{"compound": "ordered Zr0.5Ti0.5", "space_group": "Pmma", "method": "r2SCAN", "real part of the dielectric constant at a wavelength of 633 nm": -0.12, "imaginary dielectric function ε_2(633 nm)": 29}
{"compound": "In4SnSe4", "space_group": "Pa-3", "method": "r2SCAN+rVV10", "effective mass of electrons [m₀]": 0.15}
{"compound": "MgFe6P4", "space_group": "P-6m2", "method": "r2SCAN", "log-log slope of magnetic moment versus volume": 2.52, "incompressibility K [GPa]": 119}
{"compound": "Rb3Ce2ThS6", "space_group": "C2/m", "method": "HSE06", "computed electronic band gap [eV]": 0.0}
{"compound": "K2Be(SO4)2·2H2O", "space_group": "P21/c", "method": "r2SCAN", "V/N [Å3/atom]": 12}
{"compound": "CoF3", "space_group": "C2", "method": "r2SCAN+U", "K/μ": 1.02, "longitudinal speed of sound [km/s]": 4.48, "speed of sound (transverse waves) [km/s]": 2.92, "mean sound speed [km/s]": 3.20, "Θ_D [K]": 425, "theoretical minimum κ_L [W m⁻¹ K⁻¹]": 1.1}
{"compound": "La6SnS5", "space_group": "C2/m", "method": "r2SCAN+rVV10", "product of resistivity and electron mean free path along the least favourable axis [×10⁻¹⁶ Ω m²]": 25.6}
{"compound": "C3H11AlOSi", "space_group": "C2/c", "method": "HSE06", "computed electronic band gap [eV]": 6.6}
{"compound": "C10H12F8", "space_group": "P2_1/c", "method": "HSE06", "computed minimum direct energy gap [eV]": 8.81, "computed fundamental gap including spin–orbit effects [eV]": 8.81}
{"compound": "HfMnAs2", "space_group": "P-3m1", "method": "r2SCAN", "zz component of the Hf electric-field-gradient tensor in its principal axis system [×10²¹ V/m²]": -6.11, "quadrupole asymmetry parameter for hafnium": 0.00, "Hf quadrupolar coupling constant C_Q (absolute value) [MHz]": 498, "highest zero-field quadrupole resonance frequency of the Hf nuclei [MHz]": 107, "zz component of the Mn electric-field-gradient tensor in its principal axis system [×10²¹ V/m²]": -1.55, "quadrupole asymmetry parameter for manganese": 0.00}
{"compound": "ordered RbAlSn0.5Si0.5", "space_group": "P4mm", "method": "r2SCAN", "NN Al–Si separation [Å]": 2.64, "NN Al–Sn separation [Å]": 2.80, "NN Rb–Si separation [Å]": 3.50, "NN Rb–Sn separation [Å]": 3.52}
{"compound": "Y2Ni4RuGa3", "space_group": "P-4m2", "method": "r2SCAN", "net magnetic moment μ [μ_B/atom]": 0.0}
{"compound": "PdAuS2", "space_group": "R-3m", "method": "HSE06", "maximum absolute site-projected moment within Pd spheres [μ_B]": 0.50}
{"compound": "CsFe2PdBr8", "space_group": "P1", "method": "r2SCAN+U+rVV10", "computed electronic band gap [eV]": 0.7}
{"compound": "SrCa2PbS4", "space_group": "Imma", "method": "r2SCAN+rVV10", "effective mass of electrons [m₀]": 0.50}
{"compound": "CaNiCuZn", "space_group": "R3m", "method": "r2SCAN", "E_f [eV per atom]": -0.2}
{"compound": "Zr2NiN", "space_group": "Cmcm", "method": "r2SCAN", "elastic stiffness C11 [GPa]": 303, "elastic stiffness C12 [GPa]": 123, "elastic stiffness C13 [GPa]": 104, "elastic stiffness C22 [GPa]": 258, "elastic stiffness C23 [GPa]": 146, "elastic stiffness C33 [GPa]": 352}
{"compound": "Mn2CoPt5", "space_group": "Pbam", "method": "r2SCAN", "⟨V_Bader⟩(Mn) [Å^3]": 9.7, "⟨V_Bader⟩(Co) [Å^3]": 10.6, "⟨V_Bader⟩(Pt) [Å^3]": 17.3}
{"compound": "ordered CaPdGa0.5Al0.5", "space_group": "Ibam", "method": "r2SCAN", "unscreened Drude plasma frequency ħω_p [eV]": 5.04, "minimum unscreened plasma energy over polarizations [eV]": 2.59, "energy of the lowest-lying plasmon [eV]": 11.33, "quasi-static Q_LSPR (−ε_1/ε_2) at 633 nm": 0.45, "fraction of incident sunlight absorbed by an opaque specimen [%]": 29, "luminous transmittance T_lum for a 10 nm thin film [%]": 33}
{"compound": "Bi2Ti4O11", "space_group": "C2/m", "method": "GW (G0W0@r2SCAN)", "computed electronic band gap [eV]": 3.8, "measured": "Bi2Ti4O11 (monoclinic, C2/c): optical gap 3.24 eV (powder, UV-Vis diffuse reflectance)"}
{"compound": "Fe4CuZn5", "space_group": "P4/mmm", "method": "r2SCAN", "log-log slope of magnetic moment versus volume": 0.70, "incompressibility K [GPa]": 134}
{"compound": "SrAl2Te2Se2", "space_group": "Cccm", "method": "r2SCAN+rVV10", "occupied Se 4p band centre relative to the VBM [eV]": -2.20}
{"compound": "Cu2Au3Ga", "space_group": "Cmmm", "method": "r2SCAN", "Cu 3d PDOS at E_F (states/eV/Cu atom)": 0.11, "Au 5d PDOS at E_F (states/eV/Au atom)": 0.093, "Ga 4s PDOS at E_F (states/eV/Ga atom)": 0.15, "Ga 4p PDOS at E_F (states/eV/Ga atom)": 0.36}
{"compound": "Hf2MnSi2", "space_group": "C2/m", "method": "r2SCAN", "B_0 [GPa]": 140}
{"compound": "Ta5Ni4As4", "space_group": "I4/m", "method": "r2SCAN", "Ta 5d PDOS at E_F (states/eV/Ta atom)": 0.53, "Ni 3d PDOS at E_F (states/eV/Ni atom)": 0.46, "As 4s PDOS at E_F (states/eV/As atom)": 0.012, "As 4p PDOS at E_F (states/eV/As atom)": 0.086}
{"compound": "Sr2Mg5In5", "space_group": "Pmmm", "method": "r2SCAN", "V/N [Å3/atom]": 27}
{"compound": "Ti5Cr7", "space_group": "P-3m1", "method": "r2SCAN", "E_f [eV per atom]": 0.1}
{"compound": "NiGaSi", "space_group": "F-43m", "method": "r2SCAN", "lightness in the CIE L*a*b* color space": 65, "redness (a*)": 6, "colour coordinate b*": -22, "CIELAB chroma C*": 23}
{"compound": "Ho2NiSn6", "space_group": "Cmmm", "method": "r2SCAN", "real part of the dielectric constant at a wavelength of 633 nm": -4.4, "imaginary dielectric function ε_2(633 nm)": 24}
{"compound": "Zr2Zn2Al", "space_group": "P4/mbm", "method": "r2SCAN", "Zn quadrupolar coupling constant C_Q (absolute value) [MHz]": 13.9, "highest zero-field quadrupole resonance frequency of the Zn nuclei [MHz]": 3.80, "zz component of the Al electric-field-gradient tensor in its principal axis system [×10²¹ V/m²]": 0.70, "quadrupole asymmetry parameter for aluminum": 0.00, "Al quadrupolar coupling constant C_Q (absolute value) [MHz]": 2.47, "highest zero-field quadrupole resonance frequency of the Al nuclei [MHz]": 0.741}
{"compound": "VRhPt2", "space_group": "P4/mmm", "method": "r2SCAN", "⟨V_Bader⟩(V) [Å^3]": 9.2, "⟨V_Bader⟩(Rh) [Å^3]": 14.6, "⟨V_Bader⟩(Pt) [Å^3]": 16.8}
{"compound": "BaPtGe2", "space_group": "Cmcm", "method": "r2SCAN", "optical reflectivity R at 450 nm [%]": 43, "optical reflectivity R at 550 nm [%]": 43, "optical reflectivity R at 633 nm [%]": 46, "optical reflectivity R at 650 nm [%]": 47}